[r2SCAN meta-GGA] GaAl2N2P (P3m1), point defect Mg_Al (site 3 of 4), 1 out of 16: cell length a = 3.345 Å, unit-cell parameter c = 16.84 Å, average distance from the dopant site to its 3 nearest neighbors = 2.111 Å, volume change per atom = 0.607 %
[r2SCAN meta-GGA] Ca3RhZn3 (P-1): cell length a = 4.190 Å, lattice parameter b = 5.800 Å, unit-cell parameter c = 14.63 Å
[r2SCAN meta-GGA] La5Pd2Al (Fmmm): cell length a = 11.60 Å, lattice parameter b = 11.61 Å, unit-cell parameter c = 13.78 Å
[DFT (PBEsol)] FeCo2F6 (P-31m): cell length a = 4.938 Å, unit-cell parameter c = 4.743 Å